Simulation summary

r2SCAN run on rhombohedral Ag3 In1 Sc3 Se8 in R-3m, No. 166, neutral In antisite on the Sc site, 30-atom simulation cell finished: average outward displacement of the defect's nearest neighbors = 0.045 Å, largest host-atom relaxation distance = 0.070 Å
LDA run on MgAl2Se4 in I-42m finished: electron effective mass = 0.18 mₑ
r2SCAN+D3(BJ)-ATM run on cubic Cu6 O8 Y1 in Fm-3m, No. 225, neutral Y vacancy, 60-atom simulation cell finished: DOS within ~0.4 eV of EF = 0.476 states/eV per atom
PBEsol run on AuIn2 in Fm-3m, Ru substituting for In, 6.25% Ru finished: DOS within ~0.4 eV of EF = 0.450 states/eV per atom
r2SCAN run on monoclinic O4 V1 Zr1 in P2/c, No. 13, neutral H interstitial defect, 24-atom simulation cell finished: largest host-atom relaxation distance = 0.183 Å
PET-OMAD-S (machine-learned potential) run on orthorhombic C3 V4 in Cmmm, No. 65, neutral vanadium vacancy (5-fold site), 28-atom supercell, V-rich conditions finished: formation energy E_f = 5.1 eV
vdW-DF-C09 run on tetragonal Br5 Cs2 Ni1 in I4mm, No. 107, (100) face, film thickness 7.5 Å finished: total magnetic moment per atom = 0.1 μ_B/atom
HSE06 run on YRh4Ga2Al in R-3m, neutral Y vacancy, 32-atom cell finished: DOS within ~0.4 eV of EF = 0.172 states/eV per atom
HSE06 run on CaMg2Au2 in P4/mmm finished: DOS within ~0.4 eV of EF = 0.388 states/eV per atom
v2-sregTM run on tetragonal Al2 Cu1 Ni3 in P4/mmm, No. 123, (101) face, film thickness 8.2 Å finished: DOS within ~0.2 eV of EF = 0.561 states/eV per atom
r2SCAN+D3(BJ) run on tetradymite-type Bi2Te2Se in R-3m, Br substituting for Te, 1 in 14 finished: substitution energy = -0.2 eV
Hartree-Fock run on monoclinic Mg1 Nb2 O8 Zr1 in P2, No. 3, vanadium substitutional on Zr, 1 out of 4 (remark: doubtful) finished: theoretical largest spacing between adjacent energy levels near the Fermi level = 12.81 eV